crystal; space group; functional; magnetocrystalline anisotropy K [MJ/m³]; anisotropy energy E_ani [meV per magnetic atom]
NbV₂Sn; No. 40; r²SCAN with spin–orbit coupling; 0.032; 0.0066
TaNi₂Se₆; No. 12; r²SCAN with spin–orbit coupling; 0.23; 0.13
Co2RhGa3; P4/mmm; r²SCAN with spin–orbit coupling; 0.15; 0.033
VRhPd₂; No. 59; r²SCAN with spin–orbit coupling; 0.17; 0.059